crystal  case  functional  remark  result
bond-breaking step CH3OH* → CH3O* + hydrogen adatom on rhodium (111) with a preadsorbed PF3 density of 3.0 nm⁻²  1.01 nm² cell  harmonic transition-state theory on optB88-vdW//rev-vdW-DF2  the same calculation in rev-vdW-DF2 missed its lab check on clean surfaces' barriers  log10 of the forward rate constant in s⁻¹ (200 °C) 5.3; log10 of the forward rate constant in s⁻¹ (300 °C) 6.6; log10 of the forward rate constant in s⁻¹ (400 °C) 7.6; log10 of the backward rate constant in s⁻¹ (300 °C, per site at unit coverages) 5.8
*AlH2 → *AlH + *H on the Al/Ru-terminated RuAl(110) facet  -  harmonic transition-state theory on RPBE//rev-vdW-DF2  -  log10 of the forward rate constant in s⁻¹ (200 °C) 12.8; log10 of the forward rate constant in s⁻¹ (300 °C) 12.9; log10 of the forward rate constant in s⁻¹ (400 °C) 13.0; log10 of the backward rate constant in s⁻¹ (300 °C, per site at unit coverages) 13.0
reaction Ni(CH2CHCH2)(Cp)* → Ni(cyclo[CCHCHCHCH])(CH2CHCH2)* + H* on Si-terminated NiSi2(111) precovered with 5.2 H per nm²  1.15 nm² cell  harmonic transition-state theory on RPBE//rev-vdW-DF2  DFT didn't follow the whole path; may be too fast, as any rise to the separated fragments isn't counted  log10 of the forward rate constant in s⁻¹ (200 °C) 4.4; log10 of the forward rate constant in s⁻¹ (300 °C) 6.1; log10 of the forward rate constant in s⁻¹ (400 °C) 7.2; log10 of the reaction probability per collision from the gas (300 °C, if the layer doesn't block it) -11.4
reaction Ir(MeCp)(chd)* + H* → Ir(chd)* + MeCpH* on Ir(100)  MeCpH: 1-methylcyclopentadiene, chd: 1,3-cyclohexadiene  harmonic transition-state theory on RPBE//rev-vdW-DF2  an adsorbate's ring lies on the surface, and has nearly left its metal; the saddle is only one stage's, and another may be higher; the barrier may be far too high, as the path may not begin at the reactant's lowest pose; DFT didn't follow the whole path  log10 of the forward rate constant in s⁻¹ (200 °C, per site at unit coverages) 1.2; log10 of the forward rate constant in s⁻¹ (300 °C, per site at unit coverages) 3.3; log10 of the forward rate constant in s⁻¹ (400 °C, per site at unit coverages) 4.7
reaction Al(CH3CH(CH2)CH3)2(dmap)* → Al(CH3CH(CH2)CH3)2* + dmap* on Al-terminated NiAl(100)  dmap: 1-dimethylamino-2-propoxide  harmonic transition-state theory on r²SCAN+rVV10//rev-vdW-DF2  the same calculation in rev-vdW-DF2 missed its lab check on barriers  log10 of the forward rate constant in s⁻¹ (200 °C) 5.4; log10 of the forward rate constant in s⁻¹ (300 °C) 6.9; log10 of the forward rate constant in s⁻¹ (400 °C) 8.0; log10 of the backward rate constant in s⁻¹ (300 °C, per site at unit coverages) 4.9; log10 of the reaction probability per collision from the gas (300 °C) 0.0
reaction Cu(iPr-amd)* → Cu(CH3CH(CH3)NC(CH2)NCH(CH3)CH3)* + H* on Al/Cu-terminated η2-CuAl(001) (axes b < c < a)  iPr-amd: N,N'-diisopropylacetamidinate  harmonic transition-state theory on RPBE//rev-vdW-DF2  -  log10 of the forward rate constant in s⁻¹ (200 °C) -2.2; log10 of the forward rate constant in s⁻¹ (300 °C) 0.4; log10 of the forward rate constant in s⁻¹ (400 °C) 2.3; log10 of the backward rate constant in s⁻¹ (300 °C, per site at unit coverages) 3.3; log10 of the reaction probability per collision from the gas (300 °C) 0.0
reaction MoCp2Cl2* → MoCpCl2* + (Cp)* on Mo(110) precovered with 9.1 CO per nm²  1.75 nm² cell  harmonic transition-state theory on optB88-vdW//rev-vdW-DF2  the same calculation in rev-vdW-DF2 missed its lab check on clean surfaces' barriers; an adsorbed state may be short-lived; the barrier may be far too high, as the path may not begin at the reactant's lowest pose; no saddle, and the path may rise further; may be too fast, as any rise to the separated fragments isn't counted  log10 of the forward rate constant in s⁻¹ (200 °C) 2.1; log10 of the forward rate constant in s⁻¹ (300 °C) 4.2; log10 of the forward rate constant in s⁻¹ (400 °C) 5.7
CH3CHCH2(a) → CH2CHCH2(a) + H(a) on the Al-terminated (10-11) face of Ni2Al3  -  harmonic transition-state theory on optB88-vdW//rev-vdW-DF2  the same calculation in rev-vdW-DF2 missed its lab check on barriers  log10 of the forward rate constant in s⁻¹ (200 °C) 3.3; log10 of the forward rate constant in s⁻¹ (300 °C) 5.0; log10 of the forward rate constant in s⁻¹ (400 °C) 6.2; log10 of the backward rate constant in s⁻¹ (300 °C, per site at unit coverages) 2.9; log10 of the reaction probability per collision from the gas (300 °C) 0.0
MoH2(a) + H(a) → MoH(a) + H2(a) on Mo5Si3(110) (Si-terminated)  -  harmonic transition-state theory on rev-vdW-DF2  this method missed its lab check on barriers; a much lower path may exist  log10 of the forward rate constant in s⁻¹ (200 °C, per site at unit coverages) -9.0; log10 of the forward rate constant in s⁻¹ (300 °C, per site at unit coverages) -5.2; log10 of the forward rate constant in s⁻¹ (400 °C, per site at unit coverages) -2.5; log10 of the backward rate constant in s⁻¹ (300 °C, per site at unit coverages) -0.1
SiBrCl* → SiCl* + Br* step on ZrSi2(021) with Si termination and axes c < a < b  -  harmonic transition-state theory on rev-vdW-DF2  this method missed its lab check on barriers  log10 of the forward rate constant in s⁻¹ (200 °C) 9.9; log10 of the forward rate constant in s⁻¹ (300 °C) 10.4; log10 of the forward rate constant in s⁻¹ (400 °C) 10.7; log10 of the backward rate constant in s⁻¹ (300 °C, per site at unit coverages) 2.1
bond-breaking step CH3OH* → CH2OH* + hydrogen adatom on ruthenium (0001) with a preadsorbed CH3 density of 5.9 nm⁻²  1.02 nm² cell  harmonic transition-state theory on r²SCAN+rVV10//rev-vdW-DF2  the same calculation in rev-vdW-DF2 missed its lab check on clean surfaces' barriers  log10 of the forward rate constant in s⁻¹ (200 °C) 5.9; log10 of the forward rate constant in s⁻¹ (300 °C) 7.0; log10 of the forward rate constant in s⁻¹ (400 °C) 7.8; log10 of the backward rate constant in s⁻¹ (300 °C, per site at unit coverages) 4.5
Mo(PF3)4* dissociation to Mo(PF3)3* + PF3* on β-Mo2N(001) (Mo/N termination)  -  harmonic transition-state theory on rev-vdW-DF2  this method missed its lab check on barriers  log10 of the forward rate constant in s⁻¹ (200 °C) 12.6; log10 of the forward rate constant in s⁻¹ (300 °C) 12.7; log10 of the forward rate constant in s⁻¹ (400 °C) 12.8; log10 of the backward rate constant in s⁻¹ (300 °C, per site at unit coverages) 10.9